Computed values

| formula | symmetry | theory | result |
|---|---|---|---|
| tetragonal Be2YbSi2 | P4/nmm | r2SCAN meta-GGA | ħω_p 3.39 eV; Fermi-surface rms average of v_F 5.18 ×10⁵ m/s; product of resistivity and mean free path 23.7 ×10⁻¹⁶ Ω m²; ħω_p,min 2.23 eV; largest principal plasma frequency 3.84 eV; ρλ along the most favorable axis 18.7 ×10⁻¹⁶ Ω m² |
| monoclinic Mo4W3Ta4 | C2/m | r2SCAN meta-GGA | width of the photon-energy range with hyperbolic dispersion 0.00 eV; mean interband ε″ (800–2500 nm) 47 |
| rhombohedral Bi2AuK2Rb3 | R-3m | r2SCAN shifted to the HSE06 gap + spin-orbit coupling | refractive index at 589 nm (E ⊥ c) 3.01; refractive index for 589 nm light polarised parallel to the c-axis 3.79 |
| trigonal AgPt2Sr6 | P-31m | r2SCAN meta-GGA | bulk resistivity times mean free path along the axis where the product is largest 47.0 ×10⁻¹⁶ Ω m² |
| K2LiNpBr6 | P21/c | r2SCAN+U | atomic volume 32.5 Å3/atom |
| triclinic C9H8ClNO3 | P-1 | r2SCAN+rVV10 | formation energy -0.24 eV/atom |
| tetragonal Sn5Se4S | I4/mmm | r2SCAN+rVV10 | ε″ (interband, 0.5 eV) 21; ε″ (interband, 0.75 eV) 18; ε″ (interband, 1 eV) 20; ε″ (interband, 1.25 eV) 24; ε″ (interband, 1.5 eV) 28; ε″ (interband, 2 eV) 39 |
| orthorhombic AlCsH2 | Cmcm | HSE06 hybrid DFT | computed E_g 1.39 eV |
| CeMnO4 | I-4m2 | r2SCAN+U | formation energy -2.49 eV/atom |
| Cs3Pu2HfTe6 | C2/m | r2SCAN+rVV10 | main component V_zz of the EFG tensor at Hf -2.65 ×10²¹ V/m²; η_Q(Hf) 0.42; modulus of the hafnium nuclear quadrupole coupling e²Qq/h 216 MHz; highest Hf NQR frequency 45.5 MHz |
| La2OSe2 | Ibam | r2SCAN meta-GGA | hull distance 6 meV per atom; cohesive energy (E_coh) 6.02 eV/atom; density 6.12 g/cm^3 |
| orthorhombic IrCo | Pmmn | r2SCAN meta-GGA | ε″ (interband, 3 eV) 20; ε″ (interband, 5 eV) 8.1 |
| tetragonal AlCu3Y2Ge4 | P-4m2 | r2SCAN meta-GGA | atomic volume 17.3 Å3/atom |
| trigonal Zn2Cu2MgLa | P-3m1 | r2SCAN meta-GGA | electron occupation of the 3d subshell per zinc atom 10; band center ε_3d − E_F of occupied Zn states -7.40 eV |
| cubic Zr3ScN | Pm-3m | r2SCAN meta-GGA | Fermi-level DOS projected onto Sc 3d orbitals (per eV per Sc atom) 1.34; Fermi-level DOS projected onto Zr 4d orbitals (per eV per Zr atom) 0.82; Fermi-level DOS projected onto N 2p orbitals (per eV per N atom) 0.060 |
| hexagonal Nb2HfB6 | P6/mmm | r2SCAN meta-GGA | K_0 282 GPa |
| cubic ZrRu2Si | Fm-3m | r2SCAN meta-GGA | hull distance 0.0 meV per atom; cohesive energy (E_coh) 6.53 eV/atom; density 9.06 g/cm^3 |
| Ag3US4 | P2/c | r2SCAN meta-GGA | hole effective mass m_h* at 3° to the [101] axis 0.36 m_e; hole effective mass along the b axis 0.41 m_e; hole effective mass m_h* at 5° to the [10−1] axis 19 m_e |
| trigonal CaPtF6 (calcium hexafluoroplatinate) | P-31c | r2SCAN + spin-orbit coupling | spin splitting of the valence band 0.00 meV; coefficient α of the SOC-induced valence-band spin splitting 0.00 eV Å; conduction-band spin splitting 0.00 meV; conduction-band spin-splitting coefficient α 0.00 eV Å |
| SrAu2Al5 | Immm | r2SCAN meta-GGA | shear modulus μ 52.3 GPa; E 131 GPa; Poisson ratio (ν) 0.25; density 6.55 g/cm^3; B 88.9 GPa; A_U 0.06 |
| orthorhombic Cu5LaSi3 | Cmcm | r2SCAN meta-GGA | small-sphere absorption in water over the 400–700 nm range 18 μm²/μm³; small-sphere absorption in water over the 700–1350 nm range 5.0 μm²/μm³ |
| Zr4NiP | P4/mcc | r2SCAN meta-GGA | N(E_F) 0.84 per eV per atom |
| trigonal NbTa2Te2S4 | P3m1 | r2SCAN+rVV10 | μ_0M 0.031 T; electron spin polarisation at ε_F -55 % |
| cubic Ti4As3 | I-43d | r2SCAN meta-GGA | real part of the dielectric constant at a wavelength of 633 nm -2.9; ε_2 at 633 nm 14 |